{"compound": "hexagonal Bi2Ge3O9", "space_group": "P6_3/m, #176", "system": "Ge-site Fe, substituted fraction x = 1/6", "method": "HSE06 hybrid DFT", "lattice constant a [Å]": 7.092, "lattice constant c [Å]": 9.930, "mean distance from the doped site to its 4 nearest neighbours [Å]": 1.775, "change in volume per atom [%]": 0.212}
{"compound": "orthorhombic TiMo2Ge6", "space_group": "C222, #21", "method": "r2SCAN meta-GGA", "lattice constant a [Å]": 4.896, "lattice constant b [Å]": 8.426, "lattice constant c [Å]": 6.659}
{"compound": "orthorhombic Ca2Ga2O5", "space_group": "Ima2, #46", "system": "Ca-site Sb, substituted fraction x = 1/8", "method": "r2SCAN meta-GGA", "lattice constant a [Å]": 14.95, "lattice constant b [Å]": 5.579, "lattice constant c [Å]": 5.392, "mean distance from the doped site to its 7 nearest neighbours [Å]": 2.472, "change in volume per atom [%]": 3.422}
{"compound": "trigonal CoAuIn3", "space_group": "P3m1, #156", "system": "In-site Pb (9-fold site), substituted fraction x = 1/18", "method": "r2SCAN meta-GGA", "lattice constant a [Å]": 4.536, "lattice constant c [Å]": 5.537, "mean distance from the doped site to its 9 nearest neighbours [Å]": 2.914, "change in volume per atom [%]": 1.000}
{"compound": "1T-titanium disulphide", "system": "Ti-site Se, substituted fraction x = 1/9", "method": "r2SCAN+D3(BJ)", "lattice constant a [Å]": 3.429, "lattice constant c [Å]": 5.701, "mean distance from the doped site to its 6 nearest neighbours [Å]": 2.443, "change in volume per atom [%]": 1.621}
{"compound": "orthorhombic NiCu3O6", "space_group": "Cmmm, #65", "system": "Cu-site Mn (site 1 of 2), substituted fraction x = 1/9", "method": "r2SCAN meta-GGA", "lattice constant a [Å]": 7.250, "lattice constant b [Å]": 9.536, "lattice constant c [Å]": 2.861, "mean distance from the doped site to its 4 nearest neighbours [Å]": 1.848, "change in volume per atom [%]": 1.492}
{"compound": "monoclinic HfTiWGe6", "space_group": "P2, #3", "method": "r2SCAN meta-GGA", "lattice constant a [Å]": 4.947, "lattice constant b [Å]": 6.777, "lattice constant c [Å]": 4.955}
{"compound": "orthorhombic Cd2MnHgTe4", "space_group": "Pmm2, #25", "method": "r2SCAN meta-GGA", "lattice constant a [Å]": 4.602, "lattice constant b [Å]": 9.187, "lattice constant c [Å]": 6.492}
{"compound": "T-yttrium orthoniobate", "system": "Nb-site Bi, substituted fraction x = 1/8", "method": "r2SCAN meta-GGA", "lattice constant a [Å]": 5.214, "lattice constant c [Å]": 11.00, "mean distance from the doped site to its 4 nearest neighbours [Å]": 2.006, "change in volume per atom [%]": 0.785}
{"compound": "TaW2MoN4", "space_group": "P-6m2", "system": "C substituting for N (next to 3 Mo and 3 W), 1 in 16", "method": "r2SCAN meta-GGA", "lattice constant a [Å]": 2.866, "lattice constant c [Å]": 11.52, "mean distance from the doped site to its 6 nearest neighbours [Å]": 2.164, "change in volume per atom [%]": 0.257}
{"compound": "trigonal Ga2B4As3Sb3", "space_group": "P3m1, #156", "method": "r2SCAN meta-GGA", "lattice constant a [Å]": 3.757, "lattice constant c [Å]": 18.56}
{"compound": "monoclinic PtCo2Ir2Al5", "space_group": "Cm, #8", "method": "DFT (PBEsol)", "lattice constant a [Å]": 7.462, "lattice constant b [Å]": 4.038, "lattice constant c [Å]": 8.700, "density [g/cm³]": 10.77, "mean distance to the nearest neighbour [Å]": 2.515, "mean distance from Ir to its 8 nearest neighbours [Å]": 2.555}
{"compound": "trigonal BaMgBiH", "space_group": "P3m1, #156", "method": "HSE06 hybrid DFT", "lattice constant a [Å]": 4.823, "lattice constant c [Å]": 5.303, "density [g/cm³]": 5.776, "mean distance to the nearest neighbour [Å]": 2.367, "shortest distance between two atoms [Å]": 1.904}
{"compound": "Ta2Te3", "system": "2D sheet", "method": "r2SCAN meta-GGA", "lattice constant a [Å]": 3.573, "lattice constant b [Å]": 10.34, "height between the outermost atoms [Å]": 4.092}
{"compound": "stannite-type Cu2CdSnTe4", "system": "Cd-site Na, substituted fraction x = 1/4", "method": "r2SCAN meta-GGA", "lattice constant a [Å]": 6.256, "lattice constant c [Å]": 12.43, "mean distance from the doped site to its 4 nearest neighbours [Å]": 2.929, "change in volume per atom [%]": 0.555}
{"compound": "monoclinic Ni5Cu6", "space_group": "C2/m, #12", "method": "DFT (PBEsol)", "lattice constant a [Å]": 12.66, "lattice constant b [Å]": 3.506, "lattice constant c [Å]": 5.561, "density [g/cm³]": 9.418, "mean distance to the nearest neighbour [Å]": 2.457, "β of the conventional cell [°]": 105.5}
{"compound": "orthorhombic Hf6CuZn5", "space_group": "Immm, #71", "method": "r2SCAN meta-GGA", "lattice constant a [Å]": 4.628, "lattice constant b [Å]": 6.535, "lattice constant c [Å]": 13.88, "density [g/cm³]": 11.56, "mean distance to the nearest neighbour [Å]": 2.820, "shortest distance between two atoms [Å]": 2.810}
{"compound": "zincblende mercury(II) selenide", "experiment": "a = 6.084 Å (zincblende, 298 K)", "method": "r2SCAN meta-GGA", "lattice constant a [Å]": 6.183}
{"compound": "W2TiMoTe8", "space_group": "P-6m2", "method": "r2SCAN+rVV10", "lattice constant a [Å]": 3.585, "lattice constant c [Å]": 28.24}
{"compound": "SrAg2SnS3Se", "space_group": "P1", "system": "In substituting for Sn, 1 in 4", "method": "r2SCAN meta-GGA", "lattice constant a [Å]": 6.328, "lattice constant b [Å]": 6.345, "lattice constant c [Å]": 6.367, "mean distance from the doped site to its 4 nearest neighbours [Å]": 2.492, "change in volume per atom [%]": -1.442}
{"compound": "monoclinic KTiPSe5", "space_group": "C2/m, #12", "method": "HSE06 hybrid DFT", "lattice constant a [Å]": 18.87, "lattice constant b [Å]": 7.424, "lattice constant c [Å]": 6.899, "density [g/cm³]": 3.564, "mean distance to the nearest neighbour [Å]": 2.405, "β of the conventional cell [°]": 98.51}
{"compound": "tetragonal Au5Cu3", "space_group": "P4/mmm, #123", "method": "r2SCAN meta-GGA", "lattice constant a [Å]": 2.869, "lattice constant c [Å]": 14.87, "density [g/cm³]": 15.95, "mean distance to the nearest neighbour [Å]": 2.680, "shortest distance between two atoms [Å]": 2.677}
{"compound": "LaNbO4", "space_group": "I41/a", "system": "As substituting for Nb, 1 in 10", "method": "r2SCAN meta-GGA", "lattice constant a [Å]": 5.388, "lattice constant c [Å]": 11.65, "mean distance from the doped site to its 4 nearest neighbours [Å]": 1.706, "change in volume per atom [%]": -0.448}
{"compound": "rhombohedral Cd4ZnSTe4", "space_group": "R3m, #160", "system": "Te-site P (site 1 of 4), substituted fraction x = 1/16", "method": "r2SCAN meta-GGA", "lattice constant a [Å]": 4.432, "lattice constant c [Å]": 54.95, "mean distance from the doped site to its 4 nearest neighbours [Å]": 2.497, "change in volume per atom [%]": -2.009}